Computed values

We ran HSE06 on r²SCAN geometries on an O atom (bonded to 1 In and 3 Zn; 3.56 Å from the defect) at interstitial H (charge +1; as a hydroxyl; nearest metals Zn at 2.4 Å, Zn at 2.6 Å, Zn at 2.6 Å, In at 2.7 Å and In at 2.8 Å) in amorphous In-Zn mixed oxide with a molar In-to-Zn ratio of 1:2 (remark: such values missed their lab check; a learned potential made the glass) and found that its ¹⁷O quadrupolar coupling constant C_Q is 2.14 MHz.
We ran ωB97M-V/SMD//B3LYP-D4 with no outer waters on aqueous [Sr(SO4)(H2O)7] (dodecahedral, singlet, ligand bound by 1 sulfuryl O; ligand, in any protonation state: sulfate) and found that its Sr IAO atomic charge is 1.78 e, its sum of IAO partial charges over the atoms of the SO4 ligand is -1.74 e, its ⟨q_IAO⟩ of the H₂O ligands is -0.01 e and its maximum hydrogen IAO charge is 0.425 e.
When a vacuum-separated HfO2 (001) slab containing 6 cation layers and constructed from the monoclinic structure (space group P21/c) (2×1 cell, bare, doped with 1 Al for Hf and 1 interstitial H per 53 Å² cell, dopants in the outermost cation layer) is calculated with r²SCAN on r²SCAN+rVV10 geometries (remark: the same calculation in r2SCAN+rVV10 missed its lab check), the segregation energy relative to the film center (negative = favorable) is -2.252 eV per Al.
When HfCp(NMe2)3 adsorbed on amorphous SiO2 with 4.1 OH per nm² (coverage 0.69 per nm², intact) is calculated with rev-vdW-DF2//r²SCAN+rVV10 (remark: the same calculation in r2SCAN+rVV10 missed its lab check; one small patch, and a learned potential made the glass; the surface is metastable, as it has a lower form; at best metastable, as a reacted form is lower in r2SCAN+rVV10), the adsorption energy (negative if bound) is -1.16 eV.
We ran r²SCAN + T-matrix and Boltzmann transport on a substitutional W atom (W_Si) in Si (silicon) (charge state 0, 2 unpaired spins, defect concentration 1e20 cm⁻³, at 300 K in the relaxation time approximation) (remark: this method missed its lab check; leaves out scattering by the defect's spin or reorientation) and found that its phonon frequency at 50% thermal conductivity accumulation is 3.2 THz and its cutoff phonon mean free path for 50% accumulation of κ_lat is 87 nm.
We ran transition-state theory on ωB97M-V//r²SCAN+rVV10 on bis(ethylcyclopentadienyl)ruthenium adsorbed on a full inhibitor layer of benzoic acid (bound by PhCOOH + NH2* → C7H5O2* + NH3; 4.3 per nm²), less one molecule per cell, on amorphous Si3N4 with 4.3×10¹⁴ cm⁻² NH2 and 4.3×10¹⁴ cm⁻² NH (1.16 nm² slab cell, gas phase at 10 Pa) (remark: not checked against measurements; one patch of a glass that a learned potential made; the slab has a lower form; with estimated vibrations) and found that its log10(θ) at adsorption-desorption equilibrium for the intact molecule, 250 °C, reactions ignored is -5.5.
When tBuOH adsorbed on bare anatase TiO2(101) (coverage 0.86 per nm², intact) is calculated with r²SCAN+rVV10, the adsorbate charge state from Bader charge analysis (net charge, electron gain negative) is 0.07 e and the adsorption-induced vacuum level shift is -0.82 eV.
When the Ti–Ti pair (neutral atoms, isolated) (lowest-lying state found, rV(r)/(Z_1Z_2) in atomic units) is calculated with scalar-relativistic r²SCAN (remark: not checked against measurements; r2SCAN's free Ti atom has a configuration that isn't the lowest in CCSD(T)), the ratio of the interatomic potential to the unscreened nuclear Coulomb repulsion at 1.4 Å is 0.00117, the ratio of the interatomic potential to the unscreened nuclear Coulomb repulsion at 1.5 Å is 0.000457, the ratio of the interatomic potential to the unscreened nuclear Coulomb repulsion at 1.6 Å is 1.37e-05 and the ratio of the interatomic potential to the unscreened nuclear Coulomb repulsion at 1.8 Å is -0.000397.